Calculated properties

crystal; system; method; remark; result
decomposition of surface-bound BN(CH3)2 to surface-bound N(CH3)2 and boron adatom on Mo(111); -; harmonic transition-state theory on r²SCAN+rVV10//rev-vdW-DF2; "the same calculation in rev-vdW-DF2 missed its lab check on barriers; a lower minimum than the products' lies just after the saddle"; log10 kb (s⁻¹ per site, unit coverages) at 300 °C 3.3
α-cristobalite SiO2(101) with single silanols (one OH per surface Si) at 4.9 per nm²; reaction O-H* + MoCl5 → O-MoCl4* + HCl (first ligand exchange), 1.63 nm² cell; r²SCAN+rVV10; not checked against measurements; "pre-reaction adsorption energy, negative when bound -0.96 eV; ΔE_rxn from the separated reactants to the separated products -0.53 eV; reaction energy from separated reactants to adsorbed products, before desorption -1.00 eV; energy of desorption of the gaseous product 0.48 eV"
aqueous conversion of [RuO(O2)(OH)3]⁻ (trigonal bipyramidal, triplet, ligand bound by 1 O) to [RuO2(HO2)(OH)2]⁻ (trigonal bipyramidal, singlet, ligand bound by 1 O, protonated at O); "balanced by liquid water; ligand, in any protonation state: peroxide"; ωB97M-V/SMD//B3LYP-D4 with no outer waters; "not checked against measurements; a ligand is largely a radical, so the oxidation state is only formal"; standard Gibbs free energy change at 25 °C 49.8 kJ/mol
NH2⁻ + TaCl4 fragmentation channel in DEA to gaseous TaCl4(NH2); -; r²SCAN-D4//ωB97X-D3(BJ); not checked against measurements; reaction threshold energy from thermochemistry at 0 K 3.07 eV
CH3C(CH3)CH3 on Mo/N-terminated β-Mo2N(001); -; rev-vdW-DF2; this method missed its lab check; formation energy ΔEf with respect to gaseous CH4 and H2 1.77 eV
Cu2O(100) with 5.6 bridging OH per nm² (a model of copper's native oxide); isopropoxodimethylaluminium adsorbed, 1.43 nm² cell, gas at 10 Pa; transition-state theory on r²SCAN+rVV10; "not checked against measurements; includes a rearrangement of the surface"; log10 of the equilibrium fractional coverage by the intact molecule at 250 °C, ignoring reactions 0.0
h-BN-like layered hexagonal AlN (layers held flat); clamped to the wurtzite phase's (0001) plane at -2% biaxial strain; DFT-LDA; the same calculation in HSE06 missed its lab check; calculated electronic band gap 4.06 eV
0°-aligned WSe2/WSe2 bilayer (bottom layer AbA, top layer BcB); at +2% biaxial strain, sites lettered from the bottom, anions in capitals; HSE06-D3(BJ) on r²SCAN+rVV10 geometries; not checked against measurements; electrostatic potential difference (vacuum above minus vacuum below) -50.8 mV